Calculated properties

r²SCAN+rVV10 run on α-cristobalite SiO2(101) with 4.9 single silanols per nm², reaction O-Si(SiCl3)Cl2* + iPrOH → O-Si(SiCl3)Cl(OiPr)* + HCl (co-reactant's ligand exchange; following O-H* + Si2Cl6 → O-Si(SiCl3)Cl2* + HCl; the grafted Si is bonded to one O of the surface; SiCl3 = trichlorosilyl), 1.63 nm² cell finished: TS partial charge on the reacting Cl atom (Hirshfeld partitioning) = -0.19 e, slab HOMO energy vs. vacuum after reaction (any gas-phase product removed) = -7.38 eV, lowest unoccupied orbital energy of the slab on the vacuum scale after the step, once any gaseous product has left = -1.48 eV, net change over the step in the simulation cell's out-of-plane dipole (positive outwards, initial surface to final surface, any gas-phase product removed) = 0.26 e Å